DFT results

orthorhombic Zr3NiO (Cmcm) by r²SCAN -> compression modulus 162 GPa
langasite-type La3Ga5SnO14 by r²SCAN -> compression modulus 138 GPa
Bi3InS6 (P21/m) by r²SCAN+rVV10 -> compression modulus 42 GPa
MgIn2GeN4 (Pc) by r²SCAN+rVV10 -> compression modulus 153 GPa
SrAg2SiS4 (I222) by r²SCAN -> compression modulus 51 GPa
tetragonal Ba5Bi2O2 (P4/mmm) by r²SCAN+rVV10 -> compression modulus 40 GPa
tetragonal YAu6Si2 (P4/mmm) by r²SCAN -> compression modulus 131 GPa
ZrAsTe (P4/nmm) by r²SCAN+rVV10 -> compression modulus 80 GPa
rhombohedral GdBiTe3 (R3m) by r²SCAN -> compression modulus 22 GPa
triclinic Lu2ZrO5 (P1) by r²SCAN -> compression modulus 169 GPa
orthorhombic ScCr6Ge6 (Amm2) by r²SCAN -> compression modulus 90 GPa
monoclinic La3Nb8O24 (C2/m) by r²SCAN -> compression modulus 193 GPa
tetragonal LiGaS2 (I-42d) by r²SCAN+rVV10 -> compression modulus 50 GPa
monoclinic Mg2TeO5 (C2/c) by r²SCAN+rVV10 -> compression modulus 144 GPa
trigonal Ba9In3O2 (P-3m1) by r²SCAN+rVV10 -> compression modulus 25 GPa
Sr3RhSn3 (C2/m) by r²SCAN -> compression modulus 44 GPa
Cu2GaBSe4 (I-4) by r²SCAN+rVV10 -> compression modulus 85 GPa
Sr15Cu8MgIr8O48 (P1) by r²SCAN+U -> compression modulus 131 GPa
orthorhombic Sr3Cu3Zn (Imm2) by r²SCAN -> compression modulus 31 GPa
trigonal SrBiSbO6 (P312) by r²SCAN -> compression modulus 92 GPa
orthorhombic Ni4Si (Cmmm) by r²SCAN -> compression modulus 230 GPa
CdGe15Si16S48 (P1) by r²SCAN+D4 -> compression modulus 19 GPa
hexagonal Hf3TlC2 (P63/mmc) by r²SCAN+rVV10 -> compression modulus 165 GPa
orthorhombic Gd3FeO6 (Cmc21) by r²SCAN -> compression modulus 143 GPa
triclinic MgZnNiMnTi4O12 (P1) by r²SCAN+U -> compression modulus 186 GPa
trigonal BiSb2Te3 (P-3m1) by r²SCAN+rVV10 -> compression modulus 33 GPa
tetragonal MgHg2 (I4/mmm) by r²SCAN -> compression modulus 51 GPa
TmAu4 (I4/m) by r²SCAN -> compression modulus 134 GPa
rhombohedral Sr2CuO2Cl (R-3m) by r²SCAN -> compression modulus 56 GPa
L12 Ni3Ge by r²SCAN -> compression modulus 215 GPa
trigonal CaCd2As2 (P-3m1) by r²SCAN -> compression modulus 56 GPa
Ca2Hg (Pnma) by r²SCAN+rVV10 -> compression modulus 32 GPa